crystal & case & theory & remark & result \\
\hline
hydroxylated anatase TiO2(001), with 4.7 terminal OH per nm² & S atom (bonded to H and C, and to Ti of the surface) of intact adsorbed MeSH, coverage 0.78 per nm² & r²SCAN ΔSCF on r²SCAN+rVV10 geometries & not checked against measurements; the real surface's full reconstruction is left out & core-level S 2p3/2 binding-energy shift (relative to S bonded to H and C in gaseous MeSH) -0.23 eV; initial-state part of the S 2p3/2 shift (relative to S bonded to H and C in gaseous MeSH) 1.54 eV; final-state (screening) part of the S 2p3/2 shift (relative to S bonded to H and C in gaseous MeSH) -1.77 eV \\
bare wurtzite ZnO(10$\bar{1}$0) surface & S atom (in SH; bonded to H, and to 2 Zn of the surface) of reacted H2S (split into SH (on Zn) and H (on O)), coverage 0.75 per nm² & HSE06 ΔSCF on r²SCAN+rVV10 geometries & not checked against measurements; other products may be lower & ΔE$_B$(S 2p3/2) relative to S bound to 2 H in H$_2$S(g) -2.57 eV \\